DFT results

HSE predicts that the (100) surface plane of tetragonal SrMgZnGe2 (No. 119) (slab thickness = 6.6 Å) (remark: doubtful: it includes the strain energy of another functional's geometry) has a surface energy σ of 0.93 J/m2.
rVV10 predicts that As substituting for S (site 2 of 3) in NbW3S3Se5 (Pm) (1 in 6) has a near-Fermi-level density of states (DOS, window half-width ≈ 0.4 eV) of 0.442 states/eV per atom.